Computed values

- W3Al [Pm-3n]: PET-OMAD-S (machine-learned potential) bulk modulus 247 GPa